PBEsol gives ScSn2TaO6 (Fm-3m, No. 225) a hole mass (harmonic mean over directions) of 0.372 m_e and a median energy of the optical transitions of 5.035 eV.

PBEsol gives Fe6CoNi5 (P2/m, No. 10) (under 6 GPa) a lattice constant a of 6.014 Å, a lattice constant b of 2.446 Å, a lattice constant c of 8.537 Å, a density of 9.091 g/cm³, a mean distance to the nearest neighbour of 2.441 Å and a shortest distance from Fe to its first shell of neighbours of 2.435 Å.